Crystal	Space group	Functional	DOS within ~0.2 eV of E_F [states/eV per atom]	Average v_F [10⁵ m/s]
PtCuAgSb	F-43m	r2SCAN meta-GGA	0.305	7.233